First-principles data

* Ba2ScSnO6 (space group Fm-3m): r2SCAN enthalpy of formation -2.82 eV/atom
* AcAgOTe (space group No. 129): vdW-DF-cx enthalpy of formation -1.98 eV/atom
* aluminium diboride (AlB2) (space group No. 191): LDA (remark: doubtful: it includes the strain energy of another functional's geometry) enthalpy of formation -0.08 eV/atom; vs experiment: formation enthalpy -16 kcal/mol (298 K)
* Ti4PtPd (space group P4/mmm): AM05 enthalpy of formation -0.58 eV/atom
* BeZn3Se4 (space group No. 156): r2SCAN enthalpy of formation -0.83 eV/atom
* LaNaOTe (space group P4/nmm): BLYP (remark: doubtful: it includes the strain energy of another functional's geometry) enthalpy of formation -2.26 eV/atom
* Sr2CN2F2 (space group No. 164): r²SCAN+D3(BJ) enthalpy of formation -2.42 eV/atom
* SrCaMo2O8 (space group I-4): WC (remark: doubtful: it includes the strain energy of another functional's geometry) enthalpy of formation -2.60 eV/atom